Simulation summary

At the r²SCAN level, tetragonal LaY₅Cu₄ (P4/m) shows a computed band gap of 0.0 eV.
When LiInTe2 (I-42d) is measured, the band gap is 1.5 eV (tetragonal, direct). At the HSE06+D3 level, tetragonal LiInTe₂ (I4̄2d) shows a computed band gap of 2.5 eV.
According to Meep, on r²SCAN, cubic Mn₂CoAl (F4̄3m) has a photomask dense-line image contrast of 95.9 % and a reticle-induced offset in best focus between two pitches of 6.2 nm.
According to r²SCAN, tetragonal Pd₉ZnSb₂ (P4/mmm) has a volume per atom of 16 Å^3/atom.
At the r²SCAN level, tetragonal Ca₃ScSi₈ (P4̄m2) shows an enthalpy of formation of -0.4 eV per atom.
According to r²SCAN, WC-type ZrSe has a spin polarization of the current (negative for minority spin) of 0.00 %, a smallest principal plasma frequency of 1.00 eV, a largest plasma energy ħω_p along any direction of 1.21 eV, a ρλ product of 172.9 10⁻¹⁶ Ω m², a ρλ along the best axis of 154.4 10⁻¹⁶ Ω m² and a (ρλ)_max (worst axis) of 183.9 10⁻¹⁶ Ω m².
According to r²SCAN, LaCuSi (P63/mmc) has a redness minus yellowness (a* − b*) of 4.2.
At the strained cells' levels (r²SCAN, without spin-orbit coupling) level, orthorhombic KAlSb₄ (Pnma) (temperature: 600, bands: hse06, carriers: electrons, doping: 19) shows a conduction-band deformation potential of 3.9 eV.
According to r²SCAN, for the best-conducting or the mean polarisation, hexagonal ScCuSi (P6̄2m) (remark: above a zero of ε1 at 0.53 eV that is too damped to count) has an Epl of the lowest plasmon mode (best-conducting or average polarization) of 16.54 eV.
According to Boltzmann equation in the hybrid HSE06, rhombohedral ScAlCO (R3̄m) (temperature: 300, grain: 20) has an orientationally averaged κph at room temperature from the BTE with HSE06 force constants of 19.74 W/m-K, a smallest eigenvalue of κ_lat (HSE06, phonon BTE, T = 300 K) of 17.68 W/m-K, a ratio of κL along the most conductive direction to that along the least conductive at room temperature (Boltzmann transport, HSE06) of 1.17, a mean relative phonon linewidth at room temperature (BTE, HSE06) of 1.24 %, an off-diagonal share of the lattice thermal conductivity at room temperature in an HSE06 BTE calculation of 1.42 % and an isotropically averaged κph for 20 nm grains at room temperature at the HSE06 level of 7.01 W/m-K.
At the r²SCAN+U with independent particles and r²SCAN+U's gap, where absorption reaches 1 per μm level, monoclinic CsO₃ (P2₁/c) (remark: by direct transitions alone, 0.11 eV above the indirect gap) shows an optical absorption edge taken at α = 1 μm⁻¹ of 1.76 eV.
According to r²SCAN with independent particles and r²SCANh's gap, cubic Na₃LaO₃ (Pm3̄m) (gap: own, wavelength: 589, thickness: 500) has a polarization-dependent absorption edge shift of 0.00 eV, an optical absorption coefficient α at 589 nm of 0.44 per μm, a theoretical maximum solar cell efficiency for a film 500 nm thick of 14.3 % and an IPA optical dielectric constant of 3.22.
According to r²SCAN+rVV10, the (010) facet of orthorhombic InTa₂Se₄ (Imm2) has a surface formation energy of 0.2 J m⁻².
According to r²SCAN, rhombohedral Zr₄N₃ (R3̄m) has a computed band gap of 0.0 eV.
According to r²SCAN, hexagonal LuCo₃Be₂ (P6/mmm) has a redness minus yellowness (a* − b*) of -5.4.
According to r²SCAN, monoclinic In₂AlN₃ (Cm) has a compression modulus of 158 GPa.
At the r²SCAN, for the best-conducting or the mean polarisation level, ZrFe3Ge2 (P63/mmc) (remark: above a zero of ε1 at 1.08 eV that is too damped to count) shows an Epl of the lowest plasmon mode (best-conducting or average polarization) of 17.97 eV.
According to r²SCAN, rhombohedral CdAlAsSe (R3m) has a ρ_calc of 4.80 g/cc, an energy above the lowest-energy combination of other phases of 14 meV per atom and a cohesive energy of 3.20 eV per atom.
According to r²SCAN+rVV10, the (100) facet of orthorhombic Y₂Ge (Pnma) has a workfunction of 3.1 eV.
According to r²SCAN, Ni₃(BO₃)₂ kotoite has an enthalpy of formation of -1.8 eV per atom.
At the r²SCAN level, rhombohedral Sc₄ZrN₄ (R3̄m) (spin-orbit: if heavy) shows an ωln of 38.9 meV, a clean-limit London penetration depth (r2SCAN, with any spin-orbit correction) of 70 nm, an intrinsic coherence length ξ0 (r²SCAN, SOC-corrected where applicable) of 317 nm, a r2SCAN pairing gap variation over the Fermi surface, with spin-orbit correction if any of 36 % and a r2SCAN λ⟨ω²⟩ with spin-orbit correction where applied of 873 meV².
According to r²SCAN+rVV10, monoclinic Ag₂HgGeSe₂S₂ (C2) has an enthalpy of formation of -0.2 eV per atom.
At the TASK level, tetragonal Na₂HgGeO₄ (I4̄) shows a computed energy difference ΔEg between the smallest direct and fundamental band gaps in TASK of 0.13 eV.
At the r²SCAN level, orthorhombic Mn₂Pd₅Cu (Cmmm) (remark: the magnetic order is undecided) shows a total magnetic moment per atom of 0.0 μ_B/atom.